## P diffusion within the Σ5 symmetric tilt grain boundary with (210) boundary plane and [001] tilt axis in fcc Cu
r²SCAN results
remark: this method missed its lab check
migration barrier of the pair of substitutional P and a vacancy on Cu sites (along [001]): 0.82 eV
migration barrier of the pair of substitutional P and a vacancy on Cu sites (along [1-20]): 1.09 eV
migration barrier of the P interstitial or interstitialcy (along [001]): 0.73 eV
migration barrier of the P interstitial or interstitialcy (along [1-20]): 1.19 eV